Simulation summary

Calculations on FeMo$_3$ (space group Pm$\bar{3}$n, #223) with r2SCAN+rVV10 (remark: doubtful) yield a spin polarization near the Fermi level of 5.51 %.
Calculations on LuMgNi$_4$ (space group F$\bar{4}$3m, #216) with DFT-r2SCAN yield a density of states N(E) averaged over approximately E$_F$ ± 0.2 eV of 0.766 states/eV per atom.
Calculations on Cd$_5$HgO$_6$ (space group C2/m, #12) (biaxially strained by +0.8% in the (001) plane) with SevenNet-0 (machine-learned potential) yield an E$_{strain}$ of 0.975 meV atom⁻¹ and an average in-plane stress (tensile positive) of 1.403 GPa.
With RPA@r2SCAN, we obtain for AlCo$_3$Ti$_2$ (space group R$\bar{3}$m, #166) (remark: doubtful: it includes the strain energy of another functional's geometry) a formation energy per atom of -0.33 eV atom⁻¹.
With DFT-PBEsol, we obtain for SSe$_4$TeZn$_6$ (space group P3m1, #156) a conduction-band effective mass of 0.10 m₀.
With DFT (LDA), we obtain for NaAlAg2Cl6 (space group R3) (at 6 GPa) a hole effective mass (harmonic mean over directions) of 2.291 m₀.
Calculations on BeMg$_5$NiS$_8$ (space group Immm, #71) with DFT-PBEsol yield a lowest zone-center optical phonon frequency (negative if imaginary) of -191.5 cm-1.
With rVV10, we obtain for Cl$_2$GaI$_2$Y (space group P$\bar{1}$, #2) (biaxially strained by -2% in the (001) plane) a hole effective mass (harmonic mean over directions) of 0.647 m₀, an E$_{strain}$ of 2.254 meV atom⁻¹ and an average in-plane stress (tensile positive) of -0.543 GPa.
Calculations on Zn3Hg5Se4Te4 (space group Cm) (P1 order with 50% unlike pairs) with DFT-r2SCAN yield a volume per atom of 29.8 Å3/atom.
Calculations on CuIr$_5$ (space group P4/mmm, #123) with DFT-r2SCAN yield a density of states N(E) averaged over approximately E$_F$ ± 0.2 eV of 0.912 states/eV per atom.
Calculations on Al$_4$Co$_4$NiRu (space group P4/mmm, #123) with PET-OMat-S (machine-learned potential) yield a lowest zone-center optical phonon frequency (negative if imaginary) of 90.24 cm-1.
Calculations on Cu$_7$Rh (space group Fm$\bar{3}$m, #225) (biaxially strained by -1% in the (001) plane) with DFT-PBEsol yield a volume per atom of 11.6 Å3/atom.
Calculations on As$_2$O$_8$PbTi (space group C2/m, #12) ((010)-plane biaxial strain: +4.5%, cell clamped out of plane) with DFT-HSE06 yield a mean nearest-neighbour (NN) spacing of 1.787 Å, a smallest first-neighbour distance of oxygen of 1.666 Å and a longest O–neighbour distance in the first coordination sphere of 1.883 Å.
Calculations on ordered GeSe$_{0.8}$Te$_{0.2}$ (space group Immm, #71) with PET-OMat-S (machine-learned potential) yield a volume per atom of 23.6 Å3/atom.
Calculations on Mo$_2$PtSe$_8$Ti (space group P2/m, #10) (under 2 GPa pressure) with GFN1-xTB (tight binding) (remark: doubtful: it relaxed to a cell whose proportions differ from the given one's by over 8%) yield a density of states N(E) averaged over approximately E$_F$ ± 0.4 eV of 1.102 states/eV per atom.
Calculations on C5H4N2O3S2 (space group P-1) with DFT (LDA) yield a theoretical direct band gap of 2.459 eV.
Calculations on GaAlNSb (space group Pmc21) with DFT-r2SCAN yield a theoretical bandgap of 0.00 eV.
With optB86b-vdW, we obtain for Ir$_3$P$_2$ (space group P$\bar{4}$m2, #115) a density of states N(E) averaged over approximately E$_F$ ± 0.2 eV of 0.639 states/eV per atom.
With r2SCANh, we obtain for C$_{12}$H$_4$Br$_4$Se$_2$S$_4$ (space group P$\bar{1}$, #2) a theoretical bandgap of 0.34 eV.
Calculations on As$_3$Ba (space group P2$_1$/c, #14) with DFT-HSE06 yield a theoretical direct band gap of 1.853 eV and a median optical transition energy E$_{med}$ of 3.979 eV.
With PBE0, we obtain for InLaN$_8$Sc$_6$ (space group C2/m, #12) a theoretical bandgap of 1.36 eV.
With DFT-HSE06, we obtain for AlCo$_3$Ni$_4$ (space group P2/m, #10) (remark: doubtful: it includes the strain energy of another functional's geometry) a formation energy per atom of -0.17 eV atom⁻¹.
Calculations on LaOScTe$_2$ (space group P4/nmm, #129) with MACE-MPA-0 (machine-learned potential) yield a second-order elastic constant C$_{44}$ of 20.40 GPa, a Hill-averaged Poisson ratio of 0.276, a longitudinal wave velocity of the polycrystalline aggregate of 3.845 km/s, a S-wave velocity of the polycrystalline material of 2.139 km/s and a θ$_D$ from the mean sound velocity of 239.5 K.
Calculations on Ag12Bi3Sn (space group P4/mmm) with r2SCAN+D3(BJ) yield a formation energy per atom of 0.08 eV atom⁻¹.